formula, space group, functional, result, experiment
CuP2 (copper diphosphide), No. 14, DFT-r2SCAN, cohesive energy 3.73 eV per atom, -
Heusler SnMnRh2, No. 225, SCAN, lattice constant a 6.235 Å, "a = 6.242 Å (L2_1 Heusler, 293 K)"
Ta2K3AsS11, No. 9, DFT-HSE06, calculated band gap 2.82 eV, "optical gap 2.21 eV (powder, electronic absorption spectroscopy)"
TeI4 (tellurium tetraiodide), No. 141, r²SCAN+D3, energy of formation -0.12 eV/atom, "TeI4 (phase not stated): formation enthalpy -45.18 kJ/mol (298.15 K, vapour pressure)"